{"compound": "Sr3Ir2Zn3", "space_group": "No. 63", "system": "193Ir Mössbauer spectrum", "method": "r2SCAN meta-GGA", "Ir isomer shift relative to Ir metal [mm/s]": 1.21}
{"compound": "C10H12O4", "space_group": "No. 2", "method": "r²SCAN+rVV10", "electron density-of-states effective mass [mₑ]": 2.9, "Nc at 300 K [cm⁻³]": 1.3e+20, "energy difference between the first and second conduction bands [eV]": 0.10, "hole effective mass mh* [mₑ]": 2.0, "density-of-states mass md* for holes [mₑ]": 2.7, "300 K effective density of valence-band states NV [cm⁻³]": 1.1e+20}
{"compound": "Co3Ni12Pt", "space_group": "No. 123", "method": "r2SCAN meta-GGA", "saturation magnetisation μ_0M_s [T]": 1.01, "spin polarisation P(EF) [%]": -71}
{"compound": "Li4FeTaO6", "space_group": "No. 5", "method": "HSE06 hybrid DFT", "computed Eg [eV]": 3.9}
{"compound": "ScMg2Ir2", "space_group": "No. 65", "method": "r2SCAN meta-GGA", "Re(ε) at 633 nm": -6.9, "Im(ε) at 633 nm": 20}
{"compound": "Sc8PSe3S3", "space_group": "No. 166", "method": "r2SCAN meta-GGA", "unscreened Drude ħω_p [eV]": 2.64, "minimum unscreened ħω_p over polarizations [eV]": 1.95, "energy of the lowest plasmon mode [eV]": 18.40, "−Re(ε)/Im(ε) at a wavelength of 633 nm": 0.52, "fraction of incident sunlight absorbed by an opaque specimen [%]": 47, "visible transmittance T_vis at a film thickness of 10 nm [%]": 55}
{"compound": "LaAg3Ga", "space_group": "No. 8", "method": "r2SCAN meta-GGA", "remark": "metallic, and in good metals electrons carry most of the heat", "electronic contribution to the thermal conductivity (WF law, PBEsol, 300 K) [W m-1 K-1]": 15, "bulk/shear modulus ratio": 4.82, "longitudinal sound velocity [km s⁻¹]": 3.33, "transverse speed of sound [km s⁻¹]": 1.34, "Debye-averaged speed of sound [km s⁻¹]": 1.52, "Debye temperature θD [K]": 163, "minimum lattice thermal conductivity [W m-1 K-1]": 0.43}
{"compound": "FeCoAlSi", "space_group": "No. 47", "method": "r2SCAN meta-GGA", "imaginary part of the interband dielectric function at 3 eV": 13, "imaginary part of the interband dielectric function at 5 eV": 6.6}